Q: What does r²SCAN give for a Zn atom (bonded to 4 O; to 5 O without the defect; 3.91 Å from the defect) at two interstitial H from a split H2 (charge 0; as one H on metal and a hydroxyl; the metals nearest to either H are Zn at 1.7 Å, Zn at 1.8 Å, Ga at 2.3 Å, Zn at 2.5 Å and In at 2.7 Å) in amorphous In-Ga-Zn oxide (In:Ga:Zn = 1:3:6) (remark: not checked against measurements; a learned potential made the glass; with the core hole its sign may differ)?
A: The Zn 1s BE shift (initial state only) vs. mean Zn BE of the defect-free film is 0.07 eV and the Zn 1s binding energy shift without final-state effects, relative to the same atom in the absence of the defect is 0.17 eV.